Calculated properties

compound; case; method; remark; result
thermal TiSi2 ALD on Si-terminated C49-TiSi2(021) (a < c < b) using TiBr4/SiH3Cl cycles; doses: 10 Pa for 2 s then 100 Pa for 10 s, with 5 s purges; a mean-field microkinetic model on rev-vdW-DF2 (worse than guessing on published processes); "this model missed its lab check; some by-products' volatility is assumed; saturation is unsure, as dense layers rebuild the surface; no growth of TiSi2; that may be false, as this functional puts deposition too far uphill"; "net Si GPC at 200 °C 0.072 atoms/nm²; net Ti GPC at 200 °C 0.036 atoms/nm²"
WSi2 thermal ALD with alternating WOF4 and Si3H8 pulses, WOF4 first, on Si-terminated tetragonal WSi2(112); doses: 10 Pa for 2 s then 100 Pa for 10 s, with 5 s purges; a mean-field microkinetic model on rev-vdW-DF2 (worse than guessing on published processes); "this model missed its lab check; some by-products' volatility is assumed; saturation is unsure, as dense layers rebuild the surface; no growth of WSi2, with solid SiO2 favoured; that may be false, as this functional puts deposition too far uphill; not yet steady"; "net Si GPC at 200 °C 0.17 atoms/nm²; net W GPC at 200 °C 0.085 atoms/nm²"
thermal ALD, film: TaSi2, starting surface: TaSi2(10-12), Si-terminated, pulse sequence: Ta(CH3O)5, Si3H8; doses: 10 Pa for 2 s then 100 Pa for 10 s, with 5 s purges; a mean-field microkinetic model on r2SCAN+rVV10//rev-vdW-DF2 (worse than guessing on published processes); "this model missed its lab check; growth from the precursor alone may be false; the model has no sink for the precursor's carbon, so any that stays limits growth; saturation is unsure, as dense layers rebuild the surface; no growth of TaSi2, with solid SiC favoured; that may be false, as this functional puts deposition too far uphill"; "net Si GPC at 100 °C 0.00 atoms/nm²; net Ta GPC at 100 °C 0.00 atoms/nm²; net Si GPC at 200 °C 0.00 atoms/nm²; net Ta GPC at 200 °C 0.00 atoms/nm²; net Si GPC at 300 °C 0.00 atoms/nm²; net Ta GPC at 300 °C 0.00 atoms/nm²"